DFT-PBE gives the (110) facet of HfTa2Mo2C5 (hafnium tantalum molybdenum carbide) in C2/m (film thickness 8.9 Å) a surface energy of 2.88 J/m2. DFT-r2SCAN predicts that the (11-20) surface of SnGeSi in P3m1 (8.3 Å film, hydrogen-capped) has an electron affinity of 3.34 eV. DFT-r2SCAN predicts that a wurtzite BP(10-10) slab (film thickness 16.6 Å) has an ionization energy of 5.07 eV. DFT-PBE gives neutral antisite Al on the In sublattice in ordered In0.5Al0.5N in P3m1 (calculated in a cell of 36 atoms) a computed widest gap near the Fermi level of 1.041 eV and a computed gap between filled and empty levels of 1.041 eV. In the lab, In0.5Al0.5N (alloy, wurtzite, P63mc) shows an optical gap of 2.56 eV (film, sputtered on sapphire, degenerate n-type 10^20-10^21 cm-3, Burstein-Moss shifted). MACE-MPA-0 (machine-learned potential) predicts that Ba1 O6 Ru1 Sr1 Zr1 in Cm has a transverse speed of sound in a polycrystal of 3.122 km/s and an elastic Debye temperature of 430.4 K. DFT-PBEsol predicts that a neutral vacant O site (next to 2 Ta) in Ba2TiTaO6 (barium titanium tantalum oxide) in P4/mmm (calculated in a cell of 30 atoms) has a mean outward shift of the defect site's first shell of neighbours of 0.004 Å and a largest shift of a host atom of 0.038 Å. LDA+U predicts that neutral antisite Ti on the Zr sublattice in ordered Hf0.25Zr0.5Ti0.25O2 in Cmmm (calculated in a cell of 24 atoms) has a computed widest gap near the Fermi level of 2.739 eV and a computed gap between filled and empty levels of 2.739 eV. DFT (LDA) gives a neutral S vacancy (next to 3 Zr) in ZrTiS4 in P-3m1 (24-atom cell, from the pure elements) (remark: doubtful: it includes the strain energy of another functional's geometry) a formation energy of 3.82 eV. rSCAN gives O4 Si1 Ti1 in Cmmm (remark: doubtful: it includes the strain energy of another functional's geometry) a formation energy of -3.07 eV/atom. WC gives CoPd2Ni3 in Amm2 a net magnetic moment of 0.77 μB/atom. vdW-DF-cx gives the (001) surface of GeSi3 in C2/m (13.4 Å film, hydrogen-capped) a computed smallest direct gap of 1.117 eV. PBE+D3(BJ) gives HfPtS4 (hafnium platinum sulfide) in P2/m a lowest optical phonon at the zone centre (negative if imaginary) of -83.94 cm⁻¹.